Computed values

Crystal  Space group  System  Functional  out-of-plane strain ε⊥ for the (0001) orientation [%]
YGe2SbTe5  P3m1, No. 156  -1.5% biaxial strain in the (0001) plane  rev-vdW-DF2  1.168
Ag9InSnBi intermetallic  P3m1, No. 156  +1% biaxial strain in the (0001) plane  PBE  -1.150
MgCo6Ge6  P6/mmm  -1.5% biaxial strain in the (0001) plane  PBEsol  0.738
wurtzite ZnS  P63mc  -1.6% biaxial strain in the (0001) plane  PBEsol  1.006
Cd3S2Se  P3m1, No. 156  -0.75% biaxial strain in the (0001) plane  PBE  0.633
SnPb2Si3Ge6  P31m  -2.4% biaxial strain in the (0001) plane  r2SCAN  0.836
WMo3S4Se4  P3m1  +2.4% biaxial strain in the (0001) plane  PBE+D3(BJ)  -0.852
ZrSiC2  P3m1, No. 156  -1% biaxial strain in the (0001) plane  PBEsol  0.626
ruthenium platinum nickel germanide Ru3PtNi3Ge4  P3m1, No. 156  -2.25% biaxial strain in the (0001) plane  PBEsol  2.888
magnesium cadmium telluride MgCdTe2  R3m, No. 160  -3% biaxial strain in the (0001) plane  PBEsol  2.662
tin silicide SnSi2  P3m1, No. 156  -1.2% biaxial strain in the (0001) plane  PBE  0.545
mercury zinc selenide HgZnSe2  R3m, No. 160  +2% biaxial strain in the (0001) plane  PBEsol  -1.569
HfZrWMo3 intermetallic  R3m, No. 160  -3% biaxial strain in the (0001) plane  PBEsol  2.994
NbWMo2Se8  P3m1  -3% biaxial strain in the (0001) plane  PBE+D3(BJ)  1.303
V3Sb2  R-3m  -1% biaxial strain in the (0001) plane  r2SCAN  0.520
YSc2In2N5  R3m  +2% biaxial strain in the (0001) plane  PBEsol  -1.132
Mo2Si5C7  R3m, No. 160  +2% biaxial strain in the (0001) plane  PBEsol  -1.021
chromium tantalum sulfide CrTaS4  P-6m2, No. 187  +4.5% biaxial strain in the (0001) plane  rev-vdW-DF2  -1.893
3R-MoSe2  -  -3% biaxial strain in the (0001) plane  PBE+D3(BJ)  1.888
Ti2CSn MAX phase  P63/mmc, No. 194  +1.6% biaxial strain in the (0001) plane  PBEsol  -0.867
indium gallium phosphide In3GaP4  R3m, No. 160  -1.6% biaxial strain in the (0001) plane  PBEsol  0.928
K3Sb2Cl9  P321, No. 150  +3% biaxial strain in the (0001) plane  r2SCAN  -2.040
tantalum niobium nitride TaNb5N6  P-62m, No. 189  +1.6% biaxial strain in the (0001) plane  PBEsol  -0.903
ScInN2  R-3m  +2.4% biaxial strain in the (0001) plane  PBEsol  -1.357
Zn2InGaO5  P63/mmc  +3% biaxial strain in the (0001) plane  PBEsol  -2.759
SnSiGe2  R3m, No. 160  -1% biaxial strain in the (0001) plane  PBEsol  0.460
In5P4Sb  R3m, No. 160  -2% biaxial strain in the (0001) plane  PBEsol  1.259
Ni3Li2SbO8  R-3m, No. 166  +4.5% biaxial strain in the (0001) plane  PBEsol  -3.077
HfSSe  P3m1, No. 156  -1.5% biaxial strain in the (0001) plane  r2SCAN+D3(BJ)  0.649
CuPt-ordered GaInP2  R3m, No. 160  +1.5% biaxial strain in the (0001) plane  PBE  -0.711
Mo2SeTe3  P-6m2  -0.5% biaxial strain in the (0001) plane  rev-vdW-DF2  0.238
cobalt aluminum silicide Co4Al3Si  R3, No. 146  -0.8% biaxial strain in the (0001) plane  PBE  0.531